Computed values

r2SCAN meta-GGA run on Zr₁₀C₉ (C2/c, no. 15) finished: magnetic moment per atom = 0.0 μB per atom
r²SCANh run on LaRhIn (P6̄2m, no. 189) finished: formation enthalpy = -0.9 eV/atom
DD-RSH-CAM with spin-orbit coupling run on Cd₂SeS (I4̄2d, no. 122) finished: calculated DD-RSH-CAM E_g(min. direct) − E_g(fundamental) = 0.00 eV
r2SCAN meta-GGA run on SrMg₂Ga₂N₄ (P4/m, no. 83), neutral Ga monovacancy finished: total magnetic moment change ΔM upon vacancy formation = 1 Bohr magnetons
r2SCAN meta-GGA run on CoW₂₃N₄₈ (C2, no. 5) finished: mass density = 5.59 g cm⁻³, E_compound − E_competing phases = 242 meV/atom, E_coh = 6.01 eV/atom, DOS at the Fermi level = 0.10 per eV per atom
r2SCAN meta-GGA run on AuGe15Te8Se8 (P1), (03-2) surface finished: surface energy = 0.2 J/m²
HSE06 hybrid DFT run on PbTi₂O₅ (Pmmn, no. 59) finished: calculated E_g = 4.1 eV
r2SCAN meta-GGA run on α-NaAlO₂ finished: mass density = 3.62 g cm⁻³, E_compound − E_competing phases = 29 meV/atom, E_coh = 5.37 eV/atom; vs measured: density 3.61 g/cm³ (α-NaFeO2 type, high-pressure form, synthesised at 110 kbar and 900 C)